Calculated properties

| Compound | Symmetry | System | Theory | Remark | Result |
|---|---|---|---|---|---|
| Fe4PdPt4 | I4/mmm | - | DFT-r2SCAN | - | atomic volume 14 Å^3/atom |
| Sn3GeS4Se4 | - | neutral antisite S on the Se sublattice (SSe) (site 3 of 4) in a sheet, 36-atom supercell | HISS | - | EA 5.3 eV |
| RuB | P-6m2 | Mo substituting for Ru, 1 in 18 | SG4 | doubtful: it includes the strain energy of another functional's geometry | substitution energy E_sub 0.7 eV |
| Hf2RuAl3 | P63/mmc | (10-10) surface, 13.6 Å film | BEEF-vdW | - | electronic density of states near the Fermi level (within about 0.2 eV) 0.817 states/eV per atom |
| AgCu2GaS4 | I-42m | As substituting for S, 1 in 16 | DFT-r2SCAN | - | substitution energy E_sub 1.2 eV |
| GaAlSSe2(010) slab | Cc | d_slab = 5.7 Å | DFT-HSE06 | - | surface energy 0.3 J m⁻² |
| Zr6C2N | - | (101) slab, thickness ≈ 10 Å, indexed as {301} in the underlying tetragonal cell | v2-sregTM | - | electron work function 3.3 eV |
| Pt2AuCu | P6_3/mmc | - | DFT-r2SCAN | - | enthalpy of formation -0.1 eV/atom |
| TiNbW2N4 | Amm2 | C substituting for N (CN) (next to 2 Nb, 1 Ti and 3 W), sublattice concentration 1/12 | DFT-r2SCAN | - | electronic density of states near the Fermi level (within about 0.4 eV) 0.179 states/eV per atom |
| TaMo2SeS5 | Cm | - | OFR2 | - | electronic density of states near the Fermi level (within about 0.4 eV) 0.322 states/eV per atom |
| Ti8AgPdZn2 | I4/mmm | - | PET-OMat-S (machine-learned potential) | - | atomic volume 17 Å^3/atom |
| LiAgC2(11-20) slab | P-6m2 | d_slab = 9.4 Å | r2SCAN+rVV10 | doubtful: it includes the strain energy of another functional's geometry | surface energy 0.4 J m⁻² |
| Y2PdGe | Amm2 | (010) surface, 3.9 Å film | DFT-HSE06 | - | calculated minimum direct band gap 0.506 eV |
| YZnPS | R-3m | free-standing 2D crystal, 1-layer | rVV10 | - | EA 5.3 eV |
| double perovskite Bi2MnNiO6 | P2_1/c | neutral F interstitial (F_i), 40-atom cell, chemical potentials of the pure elements | optPBE-vdW | doubtful: it includes the strain energy of another functional's geometry | formation energy 0.8 eV |
| Ga4Al2NP5 | P3m1 | neutral Al vacancy (VAl) (site 2 of 2), 36-atom supercell | DFT-PBEsol | doubtful: the moment doesn't fit the electron count, so bands are partly filled on this k-mesh | net spin magnetic moment per cell 0.607 μ_B; largest on-site spin moment 0.104 μ_B |